Simulation summary

1. amorphous indium gallium zinc oxide with an atomic ratio of In:Ga:Zn = 2:3:1, Ga atom (bonded to 4 O at 1.83 to 1.88 Å) (the 5th highest in coupling of 5 such), defect-free, quenched sample 3: LAK on r2SCAN geometries (remark: such values missed their lab check; a learned potential made the glass) ⁷¹Ga quadrupole coupling constant (C_Q) -11.3 MHz